{"formula": "tetragonal rutile tin(IV) oxide", "case": "Rh dopant on a Sn site, spin magnetic moments of 2 and 1 μB in charge states +1 and 0, respectively", "xc": "DD-r2SCAN", "remark": "such values missed their lab check", "emission FWHM at 0 K for electron capture in charge state +1 [eV]": 0.48, "full width at half maximum of the emission band at 0 K for hole capture at charge 0 [eV]": 0.47}
{"formula": "carbon (C)", "sg": "Fd3̄m", "case": "pair made of a C vacancy and substitutional Mg, spin magnetic moments of 1 and 0 μB in charge states +1 and 0, respectively", "xc": "HISS", "remark": "the spin is unsure; may be a broken-symmetry spin state; such values missed their lab check", "emission FWHM at 0 K for electron capture in charge state +1 [eV]": 0.28, "full width at half maximum of the emission band at 0 K for hole capture at charge 0 [eV]": 0.28}
{"formula": "3C-SiC", "sg": "F-43m", "case": "Au on Si's site, net spin 2 μB at charge +1 and 3 μB at charge 0", "xc": "HSE06 hybrid DFT", "remark": "such values missed their lab check", "emission FWHM at 0 K for electron capture in charge state +1 [eV]": 0.32}
{"formula": "wurtzite aluminium nitride", "case": "Re dopant on an Al site, spin magnetic moments of 0 and 1 μB in charge states +4 and +3, respectively", "xc": "HISS", "remark": "an unsure charge correction; such values missed their lab check", "emission FWHM at 0 K for electron capture in charge state +4 [eV]": 0.58}
{"formula": "HfO2", "sg": "Pca21", "case": "N on O's site, on the O site with 4 Hf neighbours at a mean 2.18 Å, net spin 0 μB at charge +5 and 1 μB at charge +4, in a metastable form at charge +5", "xc": "HSE06 hybrid DFT", "remark": "it has rearranged away from the named sites; one charge is never the lowest (negative U); an unsure charge correction; a lower structure may be missing; such values missed their lab check", "emission FWHM at 0 K for electron capture in charge state +5 [eV]": 0.57}
{"formula": "cubic yttrium(III) oxide", "case": "Zn dopant on an Y site, at the Y site with 6 O neighbors (average distance 2.28 Å), spin moment 1 μB in the -2 charge state and 0 μB in the -3 charge state", "xc": "DD-r2SCAN", "remark": "it has rearranged away from the named sites; one charge is never the lowest (negative U); the host also self-traps holes; such values missed their lab check", "full width at half maximum of the emission band at 0 K for hole capture at charge -3 [eV]": 0.52}
{"formula": "wurtzite gallium mononitride", "case": "pair made of a missing Ga atom and a Si dopant on a Ga site, spin magnetic moments of 2 and 1 μB in charge states 0 and -1, respectively", "xc": "HSE06 hybrid DFT", "remark": "the spin is unsure; such values missed their lab check", "full width at half maximum of the emission band at 0 K for hole capture at charge -1 [eV]": 0.33}
{"formula": "bixbyite In2O3", "sg": "Ia-3", "case": "C on O's site next to interstitial H, net spin 1 μB at charge +2 and 0 μB at charge +1", "xc": "DD-r2SCAN", "remark": "it has rearranged away from the named sites; one charge is never the lowest (negative U); a lower electronic state was found; the host also self-traps holes; such values missed their lab check", "full width at half maximum of the emission band at 0 K for hole capture at charge +1 [eV]": 0.46}
{"formula": "cubic boron monoarsenide", "case": "Ni dopant on a B site, spin magnetic moments of 3 and 2 μB in charge states 0 and -1, respectively", "xc": "r2SCAN meta-GGA", "remark": "such values missed their lab check", "full width at half maximum of the emission band at 0 K for hole capture at charge -1 [eV]": 0.13}
{"formula": "hafnium zirconate (HfZrO₄)", "sg": "Pc", "case": "N dopant on an O site, O site, 2 Hf + 2 Zr neighbours at a mean 2.19 Å, net moment 1 μB at charge +4 and 0 μB at charge +3", "xc": "HISS", "remark": "it has rearranged away from the named sites; one charge is never the lowest (negative U); such values missed their lab check", "emission FWHM at 0 K for electron capture in charge state +4 [eV]": 0.61}
{"formula": "β-gallia", "case": "pair made of a missing O atom and a Sn dopant on a Ga site, with the Ga site 4-coordinated by O (⟨d⟩ = 1.84 Å) and the O site 3-coordinated by Ga (⟨d⟩ = 1.91 Å), net spin moment 1 μ_B at q = +2, 0 μ_B at q = +1, q = +2 metastable", "xc": "HSE06 hybrid DFT", "remark": "one charge is never the lowest (negative U); the pair isn't bound at some charges; such values missed their lab check", "emission FWHM at 0 K for electron capture in charge state +2 [eV]": 0.48}
{"formula": "A-type lanthanum(III) oxide", "case": "Ti dopant on a La site, spin magnetic moments of 0 and 1 μB in charge states -1 and -2, respectively", "xc": "DD-r2SCAN", "remark": "the spin is unsure; a lower electronic state was found; the host also self-traps holes; such values missed their lab check", "full width at half maximum of the emission band at 0 K for hole capture at charge -2 [eV]": 0.46}